First-principles data

N-transfer step from adsorbed CH2N to the Mo(111) surface, CH2N* → CH2* + N* | rev-vdW-DF2 | C-N bond length in the transition state (breaking bond) 1.90 Å | ν‡ (magnitude of the imaginary frequency, fixed slab) 502 1/cm | net Bader charge of the adsorbate at the transition state -1.59 e | ZPE correction to the forward barrier -0.12 eV
scission of surface-bound CNH2 into surface-bound NH2 and a carbon adatom on the Si termination of CoSi2(111) | rev-vdW-DF2 | C-N bond length in the transition state (breaking bond) 2.32 Å | ν‡ (magnitude of the imaginary frequency, fixed slab) 257 1/cm | net Bader charge of the adsorbate at the transition state -1.97 e | ZPE correction to the forward barrier -0.10 eV
reaction CNH* → NH* + C* on Si-terminated hexagonal MoSi2(10-11) | rev-vdW-DF2 | C-N bond length in the transition state (breaking bond) 2.16 Å | ν‡ (magnitude of the imaginary frequency, fixed slab) 359 1/cm | net Bader charge of the adsorbate at the transition state -3.04 e | ZPE correction to the forward barrier -0.09 eV
HCN(a) → CH(a) + N(a) on CoSi(100)-Co/Si | rev-vdW-DF2 | C-N bond length in the transition state (breaking bond) 1.92 Å | ν‡ (magnitude of the imaginary frequency, fixed slab) 460 1/cm | net Bader charge of the adsorbate at the transition state -2.15 e | ZPE correction to the forward barrier -0.05 eV